Simulation summary

diffusion of the pair of substitutional Cu and a vacancy on Ti sites along the Σ5 (210)[001] symmetric tilt grain boundary in rock-salt TiN was studied in RPBE (remark: not checked against measurements; may depend on the cell's width), where its migration energy along [1-20] equals 3.11 eV, its lowest-direction migration energy relative to bulk equals -0.06 eV and its migration barrier in the easiest direction minus the bulk's, plus the segregation energy equals -1.23 eV.

Within DFT-PBEsol, diffusion of the interstitial F in bulk NiSi2 (remark: the same calculation in r2SCAN missed its lab check) is found to have a diffusion barrier of 1.16 eV.

Within DFT-r2SCAN, diffusion of the interstitial O along the (103)[010] symmetric tilt grain boundary in C11b WSi2 (remark: not checked against measurements) is found to have a migration energy along [010] of 0.66 eV, a migration energy along [-301] of 2.09 eV, a lowest-direction migration energy relative to bulk of -0.29 eV and a migration barrier in the easiest direction minus the bulk's, plus the segregation energy of -1.74 eV.

Bismuth diffusing by the vacancy mechanism in ScAl [Pm-3m] (replacing aluminum, with an aluminum-site vacancy as its partner) was studied in RPBE on r2SCAN geometries (remark: not checked against measurements; the whole cell distorts, so it may depend on the cell's size; an upper bound; activation energies built on it missed their lab check), where its migration energy for three-dimensional diffusion equals 2.34 eV and its E_saddle,max (solute hops) − E_min (solute–vacancy pair) equals 1.63 eV.

Iron diffusing by the vacancy mechanism in TiSi2 [Cmcm] (on the Ti site, paired with a V_Ti, axes a < c < b) was studied in DFT-r2SCAN (remark: not checked against measurements; an upper bound; activation energies built on it missed their lab check), where its migration energy along [100] equals 4.25 eV, its upper-bound migration barrier for diffusion in the (010) plane equals 4.71 eV and its E_saddle,max (solute hops) − E_min (solute–vacancy pair) equals 2.82 eV.

Magnesium diffusing by the vacancy mechanism in IrO2 [P42/mnm] (replacing iridium, with an iridium-site vacancy as its partner) was studied in PBEsol on r2SCAN geometries (remark: not checked against measurements; a structure wasn't relaxed in its final electronic state; activation energies built on it missed their lab check), where its migration energy along [1-10] equals 5.01 eV, its upper limit on the migration energy for diffusion in all three dimensions equals 5.11 eV and its E_saddle,max (solute hops) − E_min (solute–vacancy pair) equals 3.06 eV.

Within DFT-r2SCAN, beryllium diffusing by the vacancy mechanism in TaN [P-6m2] (replacing nitrogen, with a nitrogen-site vacancy as its partner) (remark: not checked against measurements; activation energies built on it missed their lab check) is found to have a migration energy in the (001) plane of 3.87 eV, an upper limit on the migration energy for diffusion in all three dimensions of 5.90 eV and an E_saddle,max (solute hops) − E_min (solute–vacancy pair) of 0.85 eV.

Within DFT-r2SCAN, platinum diffusing by the vacancy mechanism in CoSi2 [Fm-3m] (starting from an Pt_Si–V_Si pair, whose minimum-energy arrangement puts Pt on the Co sublattice) (remark: not checked against measurements; a structure wasn't relaxed in its final electronic state; an upper bound; activation energies built on it missed their lab check) is found to have a migration energy for three-dimensional diffusion of 2.14 eV and an E_saddle,max (solute hops) − E_min (solute–vacancy pair) of 2.01 eV.

Gold interstitial migration in RhSi [Pnma] (lattice parameters b < a < c) was studied in PBEsol on r2SCAN geometries (remark: not checked against measurements), where its migration energy along [010] equals 0.84 eV, its migration energy for three-dimensional diffusion equals 1.64 eV and its solution energy at the highest saddle point, relative to bulk Au equals 4.71 eV.

Within DFT-PBEsol, zinc interstitial migration in bixbyite Sc2O3 (path: the lowest for long-range travel, charge +2) (remark: not checked against measurements) is found to have an activation energy for migration of 0.74 eV, a migration volume (positive if pressure raises the barrier) of 5.1 Å³, a minimum ∂Em/∂ε_biax over orientations, (001) plane, tensile strain positive of -95 meV/%, a strain derivative of the migration barrier for biaxial strain in the (001) plane (tensile positive), maximum over orientations of -33 meV/%, a minimum strain derivative of the migration barrier over orientations, uniaxial stress along [110] (tensile strain positive) of -79 meV/% and a highest change in migration barrier per unit tensile strain over all orientations, uniaxial stress along [110] of 39 meV/%.

diffusion of the interstitial H along the (211) twin boundary in C11b MoSi2 was studied in DFT-r2SCAN (remark: not checked against measurements), where its migration energy along [1-20] equals 0.43 eV, its migration energy along [21-5] equals 0.43 eV, its lowest-direction migration energy relative to bulk equals 0.07 eV and its migration barrier in the easiest direction minus the bulk's, plus the segregation energy equals -0.59 eV.

Within DFT-r2SCAN, vacancy-mediated silver diffusion on the tantalum sublattice in body-centered cubic Ta (path: the lowest for long-range travel) is found to have an activation energy for migration of 1.12 eV.

diffusion of the interstitial O along the coincidence interface of tetragonal MoSi2(110) with TiN(001) (matched at 6:12 surface cells, rotated by 1.7°, TiN strained by 2.7% and -3.8%) was studied in DFT-r2SCAN (remark: this method missed its lab check; an idealized interface), where its migration energy along [-111] equals 0.89 eV, its migration barrier in the plane, perpendicular to [-111] equals 0.89 eV, its lowest-direction migration energy relative to bulk equals 0.03 eV and its migration barrier in the easiest direction minus the bulk's, plus the segregation energy equals -3.47 eV.

Within RPBE on r2SCAN geometries, indium diffusing by the vacancy mechanism in MoC [P-6m2] (replacing molybdenum, with a molybdenum-site vacancy as its partner) (remark: not checked against measurements; activation energies built on it missed their lab check) is found to have a migration energy in the (001) plane of 3.64 eV, an upper limit on the migration energy for diffusion in all three dimensions of 3.65 eV and an E_saddle,max (solute hops) − E_min (solute–vacancy pair) of 1.85 eV.

Within DFT-r2SCAN, rhodium diffusing by the vacancy mechanism in Ta2C [P-3m1] (replacing tantalum, with a tantalum-site vacancy as its partner) (remark: not checked against measurements; activation energies built on it missed their lab check) is found to have a migration energy in the (001) plane of 3.24 eV, an upper limit on the migration energy for diffusion in all three dimensions of 5.64 eV and an E_saddle,max (solute hops) − E_min (solute–vacancy pair) of 3.07 eV.

interstitial N hopping along the (101) twin boundary in MnP-type NiSi was studied in DFT-PBEsol (remark: not checked against measurements; some host atoms leave their sites in the lowest form), where its migration energy along [-101] equals 1.76 eV.